Calculated properties

amorphous InGaZnO4 with a low mass density of 4.75 g cm⁻³, Zn atom (bonded to 3 O; to 4 O without the defect; 3.00 Å from the defect) at an O vacancy (charge +2; the missing O was bonded to 2 Ga and 1 Zn; nearest metals Ga at 2.5 Å, Ga at 2.9 Å, Zn at 3.0 Å, Ga at 3.6 Å and In at 3.8 Å) by HSE06 on r2SCAN geometries (remark: such values missed their lab check; a learned potential made the glass) → ⁶⁷Zn NMR quadrupolar coupling parameter C_Q 50.2 MHz
In-Zn-O in the amorphous phase (In:Zn at. ratio 1:3), Zn atom (bonded to 4 O; 2.92 Å from the defect) at interstitial H (charge +1; as a hydroxyl; nearest metals Zn at 2.4 Å, Zn at 2.4 Å, Zn at 2.5 Å, Zn at 2.9 Å and Zn at 2.9 Å) by LAK on r2SCAN geometries (remark: such values missed their lab check; a learned potential made the glass) → ⁶⁷Zn NMR quadrupolar coupling parameter C_Q 18.5 MHz
amorphous phase of In-Ga-Zn-O with 1:1:2 cation stoichiometry, Zn atom (bonded to 5 O at 1.93 to 2.32 Å), defect-free, melt-quenched sample 6 by LAK on r2SCAN geometries (remark: such values missed their lab check; a learned potential made the glass) → ⁶⁷Zn NMR quadrupolar coupling parameter C_Q -23.5 MHz
amorphous phase of In-Ga-Zn-O with 1:1:4 cation stoichiometry, Zn atom (bonded to 4 O; to 5 O without the defect; 2.59 Å from the defect) at interstitial H (charge -1; as a hydroxyl; nearest metals Zn at 2.4 Å, Zn at 2.6 Å, Zn at 2.6 Å, Ga at 2.7 Å and In at 2.7 Å) by r2SCAN meta-GGA (remark: such values missed their lab check; a learned potential made the glass; the structure isn't a minimum in HSE06; it may ionize in a larger cell; metals trap two of the electrons, and in HSE06 such forms are almost never as stable as charge +1) → ⁶⁷Zn NMR quadrupolar coupling parameter C_Q 28.2 MHz, EFG tensor asymmetry 0.35